We ran r2SCAN meta-GGA on the (11-20) surface of Li2ZrF6 (P-31m) (10.0 Å film) and found that its calculated smallest direct gap is 6.526 eV.
When In3Al2Sb5 (R3m) is calculated with HSE06 hybrid DFT, the calculated smallest direct gap is 0.910 eV.
When the K2AgAuTe2 (11-20) surface (P-6m2) (9.4 Å film) is calculated with DFT (PBEsol), the calculated smallest direct gap is 1.725 eV.
We ran HSE06 hybrid DFT on InGa5N6 (C2) and found that its calculated smallest direct gap is 2.459 eV.
We ran HSEsol on Rb2PoCl6 (I4/m) and found that its calculated smallest direct gap is 4.430 eV.
When the lanthanum sesquisulfide (010) surface (C2/m) (18.9 Å film) is calculated with HSE06 hybrid DFT, the calculated smallest direct gap is 3.115 eV. Measurements on bulk La2S3 (γ, Th3P4-defect structure, I-43d) find an optical gap of 2.9 eV.
We ran HSE03 on the HfGeN2O (010) surface (Cc) (6.2 Å film) (remark: doubtful: the cells may differ in a second way, such as a distortion that only some of them made, so their differences needn't come from the stated change) and found that its calculated smallest direct gap is 2.894 eV.
We ran HISS on the BaAg2SiSe2Te2 (110) surface (Fmm2) (3.6 Å film) and found that its calculated smallest direct gap is 2.847 eV.